Simulation summary

Formula & Space group & System & Theory & Remark & Result \\
\hline
trigonal TiS2 & P-3m1, No. 164 & - & rev-vdW-DF2 & - & density of states within about 0.2 eV of the Fermi level 0.166 states/eV per atom; mean Fermi velocity 3.048 10⁵ m/s \\
R-phase BiFeO3 & - & (0001) plane strained biaxially by -4.5% & DFT-PBE & not the ground state; doubtful & energy relative to the unstrained cell 37.11 meV/atom \\
rhombohedral ordered PbGe0.5Si0.5 & R3m, No. 160 & - & DFT (LDA) & - & volume 26.7 Å³ per atom \\
RbSnI3 & Pm-3m & - & GW (G0W0 from PBE) & - & computed band gap 0.75 eV \\